First-principles data

Task: estimate the DFT (PBEsol) result for Ag3Cu3Sn2 [Pmm2] (-0.5% biaxial strain in the (001) plane).
Answer: near-Fermi-level density of states (DOS, window half-width ≈ 0.2 eV) 0.270 states/eV per atom, strain energy per atom 0.404 meV per atom and average in-plane stress (tensile positive) -0.537 GPa

Task: estimate the rev-vdW-DF2 result for Sn₄SeTe₇ [#156].
Answer: near-Fermi-level density of states (DOS, window half-width ≈ 0.4 eV) 0.557 states/eV per atom

Task: estimate the PBE+D3(BJ) result for HfZrBr3Cl3 [P31m] (at 0.5 GPa) (remark: doubtful: the average over energy may be far from the value at the Fermi level itself, and can even change the other way).
Answer: near-Fermi-level density of states (DOS, window half-width ≈ 0.2 eV) 0.302 states/eV per atom

Task: estimate the MACE-MPA-0 (machine-learned potential) result for rocksalt niobium monocarbide (biaxial ε∥ = -3%, (111) plane).
Answer: lowest optical phonon frequency at Γ (imaginary shown as negative) 465.2 1/cm

Task: estimate the DFT (PBEsol) result for Au₂Ga₂SbBi₃ [#6] (remark: doubtful).
Answer: near-Fermi-level density of states (DOS, window half-width ≈ 0.2 eV) 0.390 states/eV per atom

Task: estimate the r²SCAN+D3(BJ) result for As₄SeO [#7] (under 3 GPa).
Answer: volume per atom 18.9 Å3/atom

Task: estimate the SCAN result for AuNiSn2 [P-6m2].
Answer: volume per atom 19.1 Å3/atom

Task: estimate the DFT (PBEsol) result for CdZn5SeTe5 [P3m1].
Answer: volume per atom 27.9 Å3/atom